formula, symmetry, system, method, remark, result
Bi₂S₂Se, -, two-dimensional structure, PBEsol+D3(BJ), doubtful, conduction band minimum below the vacuum level 4.94 eV
D022 TaAl3, I4/mmm, "(100) surface, 3.9 Å film", RPBE, doubtful: it includes the strain energy of another functional's geometry, surface formation energy 1.93 J/m2
KCl (potassium chloride), -, "(110) slab, about 11 Å thick, with Ag for the outermost K", revPBE, -, ionisation energy 6.61 eV
HfMoS₃Te, P3m1, -, rev-vdW-DF2, -, unit cell dimension a 3.439 Å; length of lattice vector c 12.55 Å
Si₂CN₄, Aea2, "(100) surface plane, 5.5 Å film", DFT-PBE, -, ionisation energy 6.21 eV
InAl₂Sb₃, Imm2, "(100) surface plane, 8.9 Å film", HSE06@PBE, -, calculated min. direct gap 1.548 eV
Nb₄CP₃, P3m1, "neutral niobium vacancy (site 7 of 8), 48-atom cell, from the pure elements", DFT-r2SCAN, -, formation energy E_f 1.49 eV
ordered GaSe₀.₇₅S₀.₂₅, -, two-dimensional structure, HSE06@PBE, doubtful, ionisation energy 6.40 eV